DFT-r2SCAN gives Zn4HfSn3O12 (P-1) a Sn–neighbour distance averaged over the 6 closest atoms of 2.073 Å.
r2SCAN+D3(BJ) gives Zr₂NbSnS₆Te₂ (Cm, No. 8) a Sn–neighbour distance averaged over the 6 closest atoms of 2.629 Å and a Nb–neighbour distance averaged over the 6 closest atoms of 2.499 Å.
DFT-HSE06 predicts that Ba4Ca2SnGeTe8 (C2/m) has a Sn–neighbour distance averaged over the 6 closest atoms of 3.235 Å and a Ge–neighbour distance averaged over the 6 closest atoms of 3.154 Å.
r2SCAN+D3(BJ) predicts that ZrSnS4 (Cm) has a Sn–neighbour distance averaged over the 6 closest atoms of 2.571 Å and a Zr–neighbour distance averaged over the 6 closest atoms of 2.577 Å.
DFT-PBEsol gives Sn2PbCdTe4 (Cmmm) a Sn–neighbour distance averaged over the 6 closest atoms of 3.120 Å.
DFT-r2SCAN predicts that BaGaSnSb₃ (P2₁/m, No. 11) has a Sn–neighbour distance averaged over the 6 closest atoms of 3.198 Å.
r2SCAN+D3(BJ) gives Sn2PtS6 (C2/m) a Sn–neighbour distance averaged over the 6 closest atoms of 2.562 Å.
DFT-PBEsol gives Ni2Cu4Sn7Sb (Pm) a Sn–neighbour distance averaged over the 6 closest atoms of 2.761 Å and a Sb–neighbour distance averaged over the 6 closest atoms of 2.802 Å.
DFT-r2SCAN predicts that ZrSnGe2Si4O16 (Cm) has a Sn–neighbour distance averaged over the 6 closest atoms of 2.038 Å and a Zr–neighbour distance averaged over the 6 closest atoms of 2.049 Å.
DFT-r2SCAN gives Cd₂HfSnO₆ (P2₁/c, No. 14) a Sn–neighbour distance averaged over the 6 closest atoms of 2.069 Å and a Hf–neighbour distance averaged over the 6 closest atoms of 2.078 Å.
DFT-r2SCAN gives ZrSnGeSiO₈ (Pm, No. 6) a Sn–neighbour distance averaged over the 6 closest atoms of 2.040 Å and a Zr–neighbour distance averaged over the 6 closest atoms of 2.076 Å.
DFT-HSE06 predicts that La4SnPbO10 (P2/m) has a Sn–neighbour distance averaged over the 6 closest atoms of 2.124 Å and a Pb–neighbour distance averaged over the 6 closest atoms of 2.195 Å.
DFT-HSE06 predicts that Zr₂TiSnO₈ (C222, No. 21) has a Sn–neighbour distance averaged over the 6 closest atoms of 2.062 Å.
DFT-r2SCAN predicts that YAgSn2S4 (P2/m) has a Sn–neighbour distance averaged over the 6 closest atoms of 2.908 Å.
DFT-r2SCAN predicts that PbCd₃SnTe₅ (Cm, No. 8) has a Sn–neighbour distance averaged over the 6 closest atoms of 3.141 Å and a Cd–neighbour distance averaged over the 6 closest atoms of 3.085 Å.
DFT-r2SCAN predicts that Y2Pt2Ga2Sn (P1) has a Sn–neighbour distance averaged over the 6 closest atoms of 2.809 Å.